| compound | space group | method | result | expt. |
|---|---|---|---|---|
| gamma′-AlNi3 | - | DFT (r2SCAN) | volume 11.0 Å³ per atom | - |
| BN | P-6m2 | DFT (LDA) | elastic constant C33 36.34 GPa; elastic constant C44 7.23 GPa; Poisson's ratio (Hill average) 0.224 | BN (cubic, F-43m): Poisson's ratio 0.15 |